Calculated properties

HSE06 predicts that Mo2WSi6 [C222] has a theoretical band gap of 0.39 eV.
r2SCAN+SOC gives PdPt2Bi2 [R-3m] (under biaxial strain of +1% in the (0001) plane) a theoretical band gap of 0.00 eV.
HSEsol predicts that CdPb3Sn2S6 [Pm] (external pressure of 3 GPa) has a theoretical band gap of 0.00 eV.
PBEsol0 gives Ca4Si2Se7S [Pm] (-0.8% biaxial strain in the (100) plane) a theoretical band gap of 3.96 eV.